DFT results

Compound, Symmetry, Case, Method, Result, measured
CuAlP4, "P4_1, #76", -, DFT-r2SCAN, ε(0) 11.3, -
B1 PbTe, -, -, r2SCAN+rVV10, crystallographic density D_x 8.13 g/cm³; signed distance to the hull of all other phases (positive above) -282 meV atom⁻¹; cohesive energy per atom 3.29 eV atom⁻¹, "density 8.16 g/cm³ (altaite, 293 K), cohesive energy 465 kJ/mol (heats of formation)"
Rb2S3, "Cmc2_1, #36", -, DFT-r2SCAN, electronic contribution to the dielectric constant from r2SCAN 3.66, -
NaLaW2O6, "Fm-3m, #225", -, DFT-r2SCAN, magnetization M 0.00 Bohr magnetons per atom, -
BaRh4Sn6, "P-6m2, #187", -, DFT-r2SCAN, width of the photon-energy range with indefinite permittivity 0.00 eV; C* 3; CIE 1976 lightness (L*) 74; redness (a*) 2; CIELAB b* 2; lowest principal plasma energy 2.43 eV, -
LiNbS2, "R3m, #160", -, DFT-r2SCAN, electronic part of the relative permittivity (ε_el) 11.53; lowest zone-centre optical mode frequency 47 cm⁻¹; highest zone-centre vibrational frequency including the LO shift 446 cm⁻¹, -
Sr3O(O2)2, "I4/mmm, #139", -, "r2SCAN, of the electrons alone, at long wavelengths", n 1.811; birefringence Δn 0.099, -
Li2ZnO2, "P4_2/nmc, #137", -, r2SCAN+rVV10, crystallographic density D_x 3.89 g/cm³; signed distance to the hull of all other phases (positive above) 44 meV atom⁻¹; cohesive energy per atom 3.97 eV atom⁻¹, -
KAg2PS4, "I-42m, #121", "gap: HSE06, wavelength: 589, thickness: 500", r2SCAN with independent particles and HSE06's gap, ε_∞ (IPA) 5.28, -
Ti2MoGa, "Cmcm, #63", -, "r2SCAN, from the Fermi surface", average plasma frequency ω_p 3.15 eV, -
NaCaI3, "R3c, #161", -, r2SCAN+rVV10, conduction-band effective mass 0.88 m_e, -
RbTl3Cr2O8, "P2_1/m, #11", -, r2SCAN+rVV10, heat of formation -1.71 eV atom⁻¹, -
KZnAs, "P6_3/mmc, #194", -, r2SCAN+rVV10, ε(0) 11.6, -
RbMo2SbO8, "Pcca, #54", -, r2SCAN+rVV10, average volume per atom 16.0 A^3/atom, -
RhTe2, C2/m, -, DFT-r2SCAN, crystallographic density D_x 8.22 g/cm³; signed distance to the hull of all other phases (positive above) -44 meV atom⁻¹; cohesive energy per atom 3.80 eV atom⁻¹; density of states at the Fermi energy 0.20 per eV per atom, "RhTe2 (pyrite, Pa-3): density 8.84 g/cm³ (polycrystal)"
SrBeP2, "P2_1/m, #11", temperature: 300, Boltzmann equation in PET-OMAD (on a structure that the potential relaxed and DFT didn't), "average lattice thermal conductivity at 300 K from the Boltzmann transport equation with a machine-learned potential 7.60 W/m-K; maximum directional lattice thermal conductivity κ_lat at T = 300 K (BTE with MLIP force constants) 11.20 W/m-K; Boltzmann-transport lattice thermal conductivity κ_l along the poorest-conducting direction at 300 K from a machine-learned force field 4.60 W/m-K; MLIP-based Boltzmann-transport lattice thermal conductivity anisotropy (highest/lowest direction) at 300 K 2.44; mean phonon thermal conductivity κ_ph at 300 K for isotopically pure material (Boltzmann transport, machine-learned force field) 7.60 W/m-K; avg. phonon linewidth/frequency (300 K, BTE, ML potential) 1.4 %", -